DFT results

crystal, symmetry, case, theory, computed band gap [eV]
BaCa2Mg, P4/mmm, "(110) surface, 11.1 Å film", r²SCAN+SOC, 0.00
trigonal Na2O2Sr, No. 164, "(11-20)-oriented surface, t_film = 11.2 Å", r²SCAN, 2.33
tetragonal Hf5Te4, No. 87, -, HSE, 0.00
hexagonal Ni2SnTe2, No. 194, "two-dimensional crystal, layer count 2", HSE06+D3(BJ), 0.00
BaYZn2Ge2, -, "(11-20) film, about 8 Å thick (on the ordered crystal's own axes)", HSE, 0.00
cubic AlCoIrMn, No. 216, "(110)-oriented surface, t_film = 10.3 Å", LDA, 0.00
InGaTe2, I4/mcm, "(101) surface, 7.8 Å film", HISS, 0.77
tetragonal ordered CdSe0.5Te0.5, No. 122, -, HSEsol, 1.27